Calculated properties

low-cristobalite SiO2(101) with 4.9 single silanol groups per square nanometre, reaction O-H* + SiMe2(NMe2)2 → O-SiMe2(NMe2)* + HNMe2 (first ligand exchange), surface cell area 1.63 nm² by HSE06-D3(BJ)//r2SCAN+rVV10 (remark: not checked against measurements) -> adsorption energy before reaction (negative if bound) -1.00 eV, reaction energy (from the separated reactants to the separated products) -1.06 eV, reaction energy (from the separated reactants to the separated products, at the best site found) -1.36 eV
Ru(0001) with one hcp-bound O atom per four top-layer Ru atoms (2×2 periodicity), Si atom (bonded to 3 H, and to 3 Ru of the surface) of intact adsorbed SiH3, adsorbed at a surface density of 0.99 × 10¹⁴ per cm² by PBEsol ΔSCF on r2SCAN+rVV10 geometries (remark: not checked against measurements; at best metastable, as a reacted form is lower) -> core-level Si 2p3/2 binding-energy shift (relative to Si bonded to 4 H in gaseous SiH4, after adding the adsorbate-free surface's work function) -2.32 eV
aqueous Ge(OSiH3)3-SiH3, before any attack on the bond shown by the dash by B3LYP-D4/C-PCM -> Ge-Si distance (bond to the leaving group) 2.385 Å
amorphous InGaZnO4 quenched at 270 K/ps, O atom (bonded to 3 In and 1 Ga at 1.90 to 2.36 Å), defect-free, melt-quenched sample 3 by LAK on r2SCAN geometries (remark: such values missed their lab check; a learned potential made the glass) -> quadrupole coupling C_Q of ¹⁷O -2.76 MHz
polar orthorhombic (Pca21) ZrO2 with Sc on 12.5% of the cation sites and compensating vacancies on 3.12% of the O sites, stress-free, one Zr28Sc4O62 SQS, homogeneous ferroelectric reversal, oxygen shifting across the cation planes via the Pbcm phase by r2SCAN+rVV10 (remark: this method missed its lab check; the polar phase is strongly distorted; real films switch at far lower fields) -> intrinsic coercive field from the path's steepest slope (forward) 17.5 MV/cm, intrinsic coercive field from the path's steepest slope (backward) 17.3 MV/cm
amorphous Ru65Al35 (a-Ru65Al35), quenched from the melt by r2SCAN on PBEsol geometries (remark: a learned potential made the glass) -> density of states at the Fermi level 0.78 states/(eV atom)
free-standing (001) slab of polar orthorhombic (Pca21) ZrO2 with 8 cation layers, P ∥ c, 1×2 cell, 1 O²⁻ moved (P− face → P+ face) per 53 Å² by r2SCAN on r2SCAN+rVV10 geometries (remark: not checked against measurements) -> surface energy (mean of both faces) 1.88 J/m², energy relative to the bulk monoclinic (P21/c) phase 441.1 meV per cation, energy of the crystal that it was cut from relative to the bulk monoclinic (P21/c) phase 50.0 meV per cation, vacuum level at the polarization's positive face minus that at its negative face -0.14 eV
adsorbed CF3C(O)CC(CF3)O on Ir(211) by RPBE//rev-vdW-DF2 (remark: the same calculation in rev-vdW-DF2 missed its lab check) -> formation energy (against H2O(g), CH4(g), HF(g) and H2(g)) 10.91 eV
Ta2AlC MAX phase by r2SCAN (remark: not checked against measurements) -> Fermi surface area summed over both spins 22.1 Å⁻², mean Fermi velocity 7.09 ×10⁵ m/s, density of states at the Fermi level 0.313 states/(eV atom)
an O vacancy in amorphous In-Ga-Zn oxide (In:Ga:Zn = 2:1:3), mean over sites by DD-PBE0 + transition-state theory with r2SCAN prefactors (remark: a learned potential made the glass; not checked against measurements; in r2SCAN it would probably ionise first at most sites; a larger cell would probably lower r2SCAN's barrier at most sites) -> log10 of the lowest-barrier hop's rate per second (charge 0, the vacancy moves, at 100 °C) -8.2, log10 of the lowest-barrier hop's rate per second (charge 0, the vacancy moves, at 250 °C) -2.0, log10 of the lowest-barrier hop's rate per second (charge 0, the vacancy moves, at 400 °C) 1.5
Si(100)-(2×1), with one F on each dimer atom, surface Si atom (bonded to 2 F and 2 Si; 1.5 Å below the adsorbate-free surface's top heavy atom) beside reacted GaMe3 (split into C2H6Ga (on Si) and CH3 (on Si)), coverage 0.85 per nm² by r2SCAN on r2SCAN+rVV10 geometries (remark: other products may be lower) -> Bader charge of Si (ground state) 1.44 e, Bader charge of Si (with the core hole, counting its charge) 0.82 e
cobalt disilicide (CoSi2) [Fm-3m], CaF2-type, under uniaxial tensile stress along [210] by RPBE (remark: past the first instability in r2SCAN) -> true tensile stress (at 27.5% tensile strain) 26.5 GPa, true tensile stress (at 30% tensile strain) 27.3 GPa, true tensile stress (at 32.5% tensile strain) 27.6 GPa, true tensile stress (at 35% tensile strain) 27.4 GPa, true tensile stress (at 37.5% tensile strain) 26.9 GPa